Calculated properties

Q: What does LAK on r²SCAN geometries give for SiGe (F-43m) with Ga on 1.56% of the Si sites (3.7×10²⁰ cm⁻³) (ordered alloy, periodic array of neutral dopants, at the undoped r2SCAN lattice, no spin-orbit coupling) (remark: not checked against measurements)?
A: The M_rms·V_cell for dopant scattering of holes (q = 0.49 Å⁻¹, states 0.26 eV from Ev) is 57 eV Å³.